## MgZrIrIn (space group F-43m), cadmium on the indium site, 1 in 8
r2SCAN+D3(BJ) results
calculated max. energy gap near EF: 0.830 eV
calculated highest occupied to lowest unoccupied eigenvalue gap: 0.000 eV

## CoPdGe2Si2 (space group R3m), (11-20) surface, 5.9 Å film
r²SCAN results
work function φ: 4.83 eV